{"formula": "CoO", "sg": "Cmc2₁", "xc": "PBEsol", "length of lattice vector a [angstrom]": 3.104, "cell length b [angstrom]": 5.092, "c-axis length [angstrom]": 5.302, "mass per unit volume [g/cm3]": 5.938, "average distance from each atom to its closest neighbor [angstrom]": 1.887, "measured": "CoO (rock salt, Fm-3m): density 6.438 g/cm³ (299 K, X-ray density)"}